orthorhombic Sn2GeSiO8 in Cmmm, orthorhombic; LDA; electron effective mass m*: 0.23 mₑ
tetragonal Ni3Co3Mg2C2 in P-4m2, tetragonal; PBEsol; atomic volume: 10.6 Å3/atom